At the r²SCAN level, nitrogen vacancy near the Al2O3/Al0.25Ga0.75N(0001) interface (6.1 Å into the Al0.25Ga0.75N from interface 2, the N face, (000-1), of Al0.25Ga0.75N against Al2O3, at a site bonded to 1 Al + 3 Ga) (remark: one site in one model; a metastable level in HSE06; the same calculation in HSE06 missed its lab check) shows a (+3/+2) charge transition level above the VBM of Al0.25Ga0.75N of 0.01 eV and a (+2/+1) charge transition level above the VBM of Al0.25Ga0.75N of 0.02 eV.

According to HSE06, interstitial H near the Si3N4/Al0.25Ga0.75N interfaces on both polar faces (5.0 Å into the amorphous Si3N4 from interface 1, the metal face, (0001), of Al0.25Ga0.75N against Si3N4, bonded to 1 N at charge +1, bonded to 1 Si at charge -1) (remark: one site in one model; its depth differs with its charge; this method missed its lab check) has a (+1/-1) charge transition level above the VBM of Al0.25Ga0.75N of 3.21 eV, an E_CBM(Al0.25Ga0.75N) − ε(+1/-1) of 0.51 eV, a (+1/-1) charge transition level above the VBM of amorphous Si3N4 of 2.67 eV and a conduction band minimum of amorphous Si3N4 minus the (+1/-1) charge transition level of 1.77 eV.

According to HISS, a gallium dangling bond back-bonded to three nitrogen atoms near the interface of SiO2 on polar Al0.25Ga0.75N faces (0.5 Å into the Al0.25Ga0.75N from interface 1, the metal face, (0001), of Al0.25Ga0.75N against SiO2) (remark: one site in one model; the same calculation in HSE06 failed its lab check on Si and SiC) has a (+1/0) charge transition level above the VBM of Al0.25Ga0.75N of 3.62 eV and a (0/-1) charge transition level above the VBM of Al0.25Ga0.75N of 4.26 eV.